Q: What does r²SCAN+SOC give for monoclinic Mo$_{4}$W$_{2}$Ta$_{2}$Ti (100) (space group No. 12) (12.8 Å film)?
A: The computed bandgap energy is 0.00 eV.